Computed values

LDA run on ScAg2InS4 (P2/m), on the lattice of ScAg2BiS4 finished: calculated band gap = 0.00 eV
r²SCAN run on Ti3Mg (Pm-3m) finished: volume = 18.0 Å³ per atom